| compound | symmetry | case | method | remark | result |
|---|---|---|---|---|---|
| an O vacancy near the interface of Si4O5N2 on Si(001) | - | 4.7 Å into the amorphous Si4O5N2 from interface 1 | r2SCAN | one site in one model; shallow levels aren't counted; the defect moves or rebonds away from this site; its rebonding leaves an atom further out short of a bond | stable charge state q for E_F = E_V (Si) 1 e; defect charge state with the Fermi level at the Si conduction band edge 0.00 e |
| dissociation of adsorbed CH₃CH₂I into adsorbed CH₂CH₂I and H on CO-precovered Ir(111) (7.8 CO per nm²) | - | supercell area of 1.03 nm² | rev-vdW-DF2 | this method missed its lab check on clean surfaces' barriers; the barrier may be too high, as the path starts above the reactants' lowest state; the layer rearranges into a higher form than its reference, and a lower one may exist | energy of the activated complex relative to the reactant in the gas phase 0.86 eV; change in transition-state energy from the clean surface, with both energies relative to the gas 1.82 eV |
| β-trisilicon tetranitride | P6₃/m, no. 176 | B(Si)-Hf(Si) complex, q = -1 | r2SCAN | such values missed their lab check | initial-state ΔBE(N 1s) vs. defect-free crystal (single atom at r = 1.0 Å from defect center) -1.50 eV; initial-state ΔBE(N 1s) vs. defect-free crystal (single atom at r = 1.7 Å from defect center) -0.36 eV; initial-state N 1s core-level shift (CLS) in binding energy vs. pristine bulk, mean over 2 atoms 2.6 Å from the defect centre -0.81 eV; initial-state ΔBE(Si 2p) vs. defect-free crystal (single atom at r = 2.7 Å from defect center) -0.84 eV; initial-state N 1s core-level shift (CLS) in binding energy vs. pristine bulk, mean over 2 atoms 2.7 Å from the defect centre -1.23 eV; initial-state Si 2p core-level shift (CLS) in binding energy vs. pristine bulk, mean over 2 atoms 3.1 Å from the defect centre -0.52 eV |
| Al(N(CH3)2)Cl adsorbed on Al/Cu-terminated θ-CuAl2(101) | - | - | rev-vdW-DF2 | - | minimum adsorbate–surface Al–Cu distance 2.37 Å; shortest bond from adsorbate Al to surface Al 2.77 Å; minimum adsorbate–surface N–Al distance 2.02 Å; aluminum–nitrogen bond length in the adsorbate 1.97 Å; longest C-N bond length in the adsorbate 1.50 Å; aluminum–chlorine bond length in the adsorbate 2.15 Å |
| bare Ta(110) | - | reaction NH3 → NH2* + H* (dissociative adsorption), 1.23 nm² cell | r2SCAN+rVV10 | - | TS bond length of the H–N bond that is cleaved 1.28 Å; minimum possible magnitude of the imaginary frequency at the saddle point 1206 cm⁻¹ |
| surface reaction BH₂N(C(CH₃)(NCH₃))(CH₃)(ads) → BHN(C(CH₃)(NCH₃))(CH₃)(ads) + H(ads) on Ru(10-11) | - | - | optB88-vdW//rev-vdW-DF2 | the same calculation in rev-vdW-DF2 missed its lab check | energy of the activated complex relative to the reactant in the gas phase -3.36 eV |
| interstitial O near the interface of amorphous Al2O3 on amorphous InGaZn4O7 | - | 6.7 Å into the amorphous InGaZn4O7 from interface 1, bonded to 2 O at charge +2, bonded to 1 Ga + 1 In + 2 Zn at charge -2 | HISS | one site in one model; shallow levels aren't counted | thermodynamically stable charge state with E_F at the valence band maximum of amorphous InGaZn₄O₇ 2 e; q at E_F = E_CBM of amorphous InGaZn₄O₇ -2 e |
| monoclinic HfO2 | P21/c | Nb on Hf's site next to Sr on Hf's site, charge -2, spin 1/2, about C1 symmetry, nucleus: O with 3 Hf at 2.06 to 2.31 Å and 1 Nb at 2.32 Å, 2.32 Å from the atom with the most spin | PBEsol on HSE06 geometries | the sign means little, as η is near 1 | ¹⁷O nuclear quadrupole coupling e²Qq/h 1.07 MHz |
| rutile tin(IV) oxide | - | Ga(Sn)-Sb(Sn) complex, lowest-energy configuration for each charge state | HSE06 | the pair may not be bound; not checked against measurements | relaxation volume in charge state +2 with the Fermi level at the valence band maximum -4.2 Å³; V_rel (q = +2, E_F = CBM) 13.4 Å³ |
| HCOOH* → HCO* + OH* on PF₃-precovered Rh(111) (3.0 PF₃/nm²) | - | supercell area of 1.01 nm² | rev-vdW-DF2 | not checked against measurements | ΔE_rxn (species adsorbed separately) 0.01 eV |
| hexacoordinate site on the (01-12) face of GaF₃ | - | reaction Ga(NMe2)* + 2 F* → Ga vacancy + GaF2(NMe2)(g) at a top Ga atom (originally bonded to 6 F), 2.01 nm² supercell | r2SCAN+rVV10 | not checked against measurements; a state may be metastable | desorption energy of the volatile etch product 4.70 eV |
| PbZrO3 | Pbam | interstitial Mn | r2SCAN with HSE06 band edges | a lower state may be missing; such peaks were too low in GaN | emission peak energy for radiative hole capture in charge state +2 1.94 eV |
| fragmentation of adsorbed MoO₂Br₂ into adsorbed MoO₂Br and one bromine adatom on the Si-terminated (112) face of tetragonal MoSi₂ with silicon predeposited at an areal density of 16.9 atoms/nm² | - | supercell area of 1.24 nm² | harmonic transition-state theory on r2SCAN+rVV10//rev-vdW-DF2 | the same calculation in rev-vdW-DF2 missed its lab check on clean surfaces' barriers; the layer has a lower arrangement that the search missed; the surface itself rearranges; counts from the reactant's rearranged layer; the top may be too high, as its layer is in a higher form than the reactant's; may be too fast, as any rise to the separated fragments isn't counted | reactive sticking coefficient at 300 °C (log10) 0.0 |
| Si diffusion along the coincidence interface of Mo(110) with Ti-terminated TiN(111) | - | matched at 14:13 surface cells, rotated by 0.8°, TiN strained by 0.2% and -2.7% | PBEsol | the same calculation in r2SCAN missed its lab check; an idealized interface | segregation energy relative to the most stable site in bulk Mo (negative = favourable) -0.40 eV |
| HfN (hafnium(III) nitride) | Fm-3m, no. 225 | vacancy-mediated Mg diffusion, Hf-site species + V_Hf pair, chemical-potential range cut off by elemental precipitation or spontaneous vacancies, stability against other compounds not imposed | PBEsol on r2SCAN geometries | the same calculation in r2SCAN missed its lab check; diffusion in real samples may be far faster | diffusion activation energy at the equilibrium vacancy concentration under Hf-rich conditions 6.42 eV; diffusion activation energy at the equilibrium vacancy concentration under N-rich conditions 4.52 eV |
| α-aluminium oxide | - | Ge(Al)-Oᵢ complex, charge 0, spin 1/2, about C1 symmetry, nucleus: Al with 7 O at 1.87 to 2.12 Å, 2.01 Å from the atom with the most spin | r2SCAN on HSE06 geometries | this charge is never the stable one | aluminum-27 nuclear quadrupole coupling eQV_zz/h -2.17 MHz; site spin magnetisation (Voronoi-cell integration) -0.006 electrons |
| diffusion of the pair of substitutional Cl and a vacancy on Si sites along the coincidence interface of tetragonal MoSi2(110) with β-Si3N4(0001) | - | matched at 3:1 surface cells, rotated by 29.9°, Si3N4 strained by 3.1% and 2.8% | RPBE | the same calculation in r2SCAN missed its lab check; an idealized interface | migration activation energy E_a,m parallel to [-111] 3.03 eV; migration barrier in the plane, perpendicular to [-111] 3.03 eV; migration barrier along the easiest direction, referenced to bulk 1.66 eV; migration barrier in the easiest direction minus the bulk's, plus the segregation energy -0.48 eV |
| Ti(NMe2)4 adsorbed on bare bixbyite In2O3(111) | - | coverage 0.56 per nm², intact | r2SCAN+rVV10 | - | shortest N-In bond length between adsorbate and surface 2.28 Å; shortest Ti-O bond length between adsorbate and surface 2.13 Å; largest Ti-N bond length change upon adsorption 0.207 Å; largest C-N bond length change upon adsorption 0.028 Å |
| α-quartz silicon(IV) oxide | P3₂21, no. 154 | Mg(Si)-N(O) complex, lowest-energy configuration for each charge state | r2SCAN | the supercell may bias an open shell's anisotropy; not checked against measurements | strain derivative of the formation energy in charge state 0 under tensile biaxial strain in the (001) plane 102 meV/%; strain derivative of the defect formation energy for uniaxial stress along [100] (tensile strain positive), charge state 0, minimum over defect orientations -82 meV/%; dE_f/dε for uniaxial stress ∥ [100] (ε > 0 in tension, q = 0, max. over orientations) 163 meV/% |
| a regular Ge-Ge bond with added 2 H near the interface of nitrided GeO2 on Ge(001) | - | 1.1 Å into the Ge from interface 2 | TASK | one site in one model; one charge is only metastable; the passivant doesn't stay bonded at the defect; its depth differs with its charge; the same calculation in HSE06 missed its lab check | (+4/+3) charge transition level above the Ge VBM -0.50 eV; (+4/+2) charge transition level above the Ge VBM -1.75 eV; (+3/+2) charge transition level above the Ge VBM -3.00 eV; (+2/0) charge transition level above the Ge VBM -0.14 eV |
| an N dangling bond (backed by two Si) near the interface of Si2N2O on Si(001) | - | 4.7 Å into the amorphous Si2N2O from interface 2, total charge 0, reaction: N• + H2 → N-H + H | r2SCAN+rVV10 + transition-state theory with a kT/h prefactor | one path at one site in one model; the released atom ends up bonded, not free; r2SCAN's zero-point terms may not suit the hybrids; not checked against measurements | log10 of the reverse-reaction rate per second with zero-point vibrational energy correction, 125 °C 1.6; log10 of the reverse-reaction rate per second with zero-point vibrational energy correction, 400 °C 6.5 |
| Ge | Fd-3m | ordered alloy with C on 1 of 16 Ge sites, neutral Ge15C cell of symmetry F-43m, in shear on (111) along [11-2], other stresses relaxed | PBEsol | - | true stress in shear at 1.4% strain 0.55 GPa; true stress in shear at 3.5% strain 1.32 GPa; true stress in shear at 7% strain 2.45 GPa; true stress in shear at 10.5% strain 3.33 GPa; true stress in shear at 14% strain 3.94 GPa; true stress in shear at 17.5% strain 4.20 GPa |
| SiClCH₃* → SiCH₃* + Cl* on Si-terminated HfSi(210) (b < c < a) | - | - | harmonic transition-state theory on RPBE//rev-vdW-DF2 | the saddle has no imaginary mode on a rigid slab | log10 of the forward rate constant in s⁻¹ at 200 °C 12.2; log10 of the forward rate constant in s⁻¹ at 300 °C 12.3; log10 of the forward rate constant in s⁻¹ at 400 °C 12.4; log10 of the reverse rate constant in s⁻¹ at 300 °C, per site at unit coverages 12.0 |
| hexagonal germanium oxide | - | N(O)-Hᵢ complex, charge +1, C1 symmetry, local vibrational mode: the 3rd highest of 3, an asymmetric Ge-N-Ge stretch, in a phonon gap | r2SCAN | its lab check passed, but had no case like this | harmonic wavenumber shift Δν for ¹⁵N-for-¹⁴N substitution at the defect's nitrogen atom -16.8 cm⁻¹ |
| clean NiAl(110) | - | C atom (bonded to 3 H and N; C-N 1.47 Å; one of 6 alike) of intact adsorbed Ti(NMe2)4, coverage 1.08 × 10¹⁴ cm⁻² | PBEsol ΔSCF on r2SCAN+rVV10 geometries | not checked against measurements | core-level C 1s binding-energy shift (relative to C bonded to 3 H and N in gaseous Ti(NMe2)4, a mean over 8 such atoms, after adding the adsorbate-free surface's work function) -0.63 eV |
| amorphous In-Zn-O with In:Zn = 5:1 | - | O atom (bonded to 3 In at 2.09 to 2.15 Å), quenched, defect-free, sample ID 4 | r2SCAN | such values missed their lab check; a learned potential made the glass | ¹⁷O C_Q 5.36 MHz; η (EFG) 0.67 |
| non-crystalline In–Ga–Zn oxide with [In]:[Ga]:[Zn] = 3:1:1 | - | In atom (neighbours O at 2.06, 2.09, 2.10, 2.12 and 2.18 Å; nearest metal In at 3.19 Å; 2.17 Å from the defect) at an O vacancy with one H 2.9 Å away (charge 0; as H on metal; the missing O was bonded to 2 In, 1 Ga and 1 Zn; the metals nearest to the vacant site are Ga at 1.6 Å, In at 2.2 Å, In at 2.3 Å, Zn at 2.4 Å and Ga at 3.2 Å) | LAK on r2SCAN geometries | a learned potential made the glass; the structure isn't a minimum in HSE06; it may ionize in a larger cell; this form is never the stable one in HSE06 | atomic s spin population ρ_s in the PAW sphere 0.001 electrons; spin-up minus spin-down p occupancy of the atom's PAW sphere 0.000 electrons; on-site d spin population (PAW sphere) 0.004 electrons |
| HfZrO₄ (hafnium zirconate) | Pc, no. 7 | La(Hf)-W(Hf) complex, polar orthorhombic phase, Hf and Zr in alternate (001) planes, charge -2, spin 3/2, about C1 symmetry, nucleus: W with 6 O at 2.07 to 2.19 Å, part of the defect and with the most spin | PBEsol on HSE06 geometries | transition-metal guests' couplings missed their lab check; much of the isotropic part may be the PAW potential's error; the PAW potential made test molecules' isotropic parts too large; the orbital term is left out, and may be large; the isotropic part lacks core polarization | ¹⁸³W isotropic hyperfine coupling constant -69.0 MHz |
| wurtzite AlN | P63mc | Ge on Al's site next to Si on Al's site, charge +1, spin 1/2, about Cs symmetry, nucleus: N with 1 Si at 1.72 Å, 2 Al at 1.89 Å and 1 Ge at 2.24 Å, 2.24 Å from the atom with the most spin | PBEsol on HSE06 geometries | this charge is never the stable one | a_iso(¹⁴N) 84.4 MHz; ¹⁴N anisotropic hyperfine constant b (A∥ = a + 2b) 9.03 MHz; ¹⁴N NQCC -0.84 MHz; site spin magnetisation (Voronoi-cell integration) 0.207 electrons |
| amorphous Ga-Zn-O with Ga:Zn = 1:2 | - | O atom (bonded to 2 Ga and 1 Zn; 3.84 Å from the defect) at an O vacancy (charge 0; the missing O was bonded to 1 Ga and 2 Zn; nearest metals Ga at 1.5 Å, Zn at 1.5 Å, Zn at 1.9 Å, Ga at 3.0 Å and Zn at 3.3 Å) | r2SCAN | not checked against measurements; a learned potential made the glass; with the core hole its sign may differ | O 1s BE shift (initial state only) vs. mean O BE of the defect-free film -0.04 eV; change in the atom's initial-state O 1s binding energy on introducing the defect -0.11 eV |
| amorphous In-Ga oxide (In:Ga = 1:5) | - | Ga atom (bonded to 4 O; 3.21 Å from the defect) at interstitial H (charge -1; as a hydroxyl; nearest metals Ga at 2.5 Å, Ga at 2.6 Å, Ga at 2.8 Å, Ga at 3.0 Å and Ga at 3.2 Å) | HSE06 on r2SCAN geometries | such values missed their lab check; a learned potential made the glass; metals trap two of the electrons, and in HSE06 such forms are almost never as stable as charge +1; includes a lasting rearrangement of the glass | C_Q(⁷¹Ga) -18.7 MHz |
| dissociation of adsorbed MoO₂F₂ into adsorbed MoOF₂ and O on CO-precovered Mo(110) (10.7 CO per nm²) | - | supercell area of 1.12 nm² | RPBE//rev-vdW-DF2 | the layer rearranges into a higher form than its reference, and a lower one may exist; the reactant is unbound in this method, so this means little | intrinsic activation energy of the surface step, from the adsorbed reactant 1.05 eV |